Crystal  Symmetry  Case  Method  Remark  Smallest-magnitude principal value of the ²⁷Al hyperfine tensor [MHz]  ²⁷Al principal hyperfine constant A$_{ii}$ (middle in magnitude) [MHz]  Largest-magnitude principal value of the ²⁷Al hyperfine tensor [MHz]
α-Al2O3  R-3c  N on O's site next to Si on Al's site, charge +1, spin 1/2, about C1 symmetry, nucleus: Al with 5 O at 1.82 to 1.99 Å and 1 N at 2.16 Å, 2.16 Å from the atom with the most spin  DFT-HSE06  the isotropic part lacks core polarization  -2.15  -2.27  8.46
wurtzite aluminum nitride  -  platinum substitutional on aluminum, charge +1, spin 1, about C3v symmetry, nucleus: Al with 4 N at 1.88 to 1.94 Å, 3.22 Å from the atom with the most spin, mean of 3 alike  DFT-HSE06  the isotropic part lacks core polarization  3.27  3.64  5.09